crystal; space group; case; method; DOS near EF (about ±0.2 eV) [states/eV per atom]; strain energy [meV per atom]; mean biaxial stress (tension positive) [GPa]
Co2HfSi2 (cobalt hafnium silicide); No. 139; biaxially strained by -3% in the (001) plane; PBE; 0.446; 28.85; -11.88